Simulation summary

Formula; System; Theory; Remark; Energy separation EC − ET for the +2/0 transition between the lowest-energy sites of the two charge states [eV]
O vacancy in low-density a-InGaZnO4 (density 4.75 g/cm³); 168-atom cell, configuration 2; HISS; "a learned potential made the glass; not checked against measurements"; 0.38